Simulation summary

rev-vdW-DF2 gives the reaction RuF* → Ru* + F* on Ru(0001) precovered with 7.9 SiF per nm² (surface cell area 1.02 nm²) (remark: this method missed its lab check on clean surfaces' barriers; the layer has a lower arrangement that the search missed; the barrier may be too high, as the path starts above the reactants' lowest state; counts from the reactant's rearranged layer; the top may be too high, as its layer is in a higher form than the reactant's; the search may have missed a lower arrangement of the layer; a lower path, on which other bonds change too, may exist) a reverse barrier referenced to the products adsorbed separately of 1.86 eV and a ΔEa,app (covered − clean), with gas-phase reference states of 1.14 eV.
RPBE//rev-vdW-DF2 predicts that *Mo(N(CH₃)₂)4 → *Mo(CH₃NCH₂)(N(CH₃)₂)3 + *H over Si/Mo(110) (Si precoverage 14.3 atoms/nm²) (surface cell area 1.75 nm²) (remark: an adsorbed state may be short-lived; the surface itself rearranges) has a reverse barrier referenced to the products adsorbed separately of 0.68 eV.
RPBE//rev-vdW-DF2 gives MoBr_ad → Mo_ad + Br_ad on MoSi₂(112) (tetragonal, Si termination, preadsorbed O at 12.1 nm⁻²) (surface cell area 1.24 nm²) (remark: the surface itself rearranges; the layer rearranges into a higher form than its reference, and a lower one may exist; an adsorbed atom has sunk below the surface; the layer has a lower arrangement that the search missed; may include a further rebuilding of the surface) a reverse barrier referenced to the products adsorbed separately of 0.54 eV.
optB88-vdW//rev-vdW-DF2 gives the reaction Cu(acac)2* → Cu(acac)* + acac* on Al-terminated θ-CuAl2(001) precovered with 10.9 O per nm² (1.83 nm² cell, acac: acetylacetonate) (remark: the same calculation in rev-vdW-DF2 missed its lab check on clean surfaces' barriers; the surface itself rearranges; a bond is so stretched that an adsorbate may be little more than its pieces; the layer rearranges into a higher form than its reference, and a lower one may exist; an adsorbed state may be short-lived; the layer has a lower arrangement that the search missed; counts from the reactant's rearranged layer; the top may be too high, as its layer is in a higher form than the reactant's; only an estimate, as no saddle converged; further bonds break past the saddle; the top lies below the separated reactants or products) a reverse barrier referenced to the products adsorbed separately of 2.39 eV.